Calculated properties

amorphous InGaZnO4, Zn atom (bonded to 4 O at 1.97 to 2.06 Å), quenched structure 2, no defects by HSE06 on r²SCAN geometries (remark: such values missed their lab check; a learned potential made the glass) → QCC C_Q for Zn-67 -20.3 MHz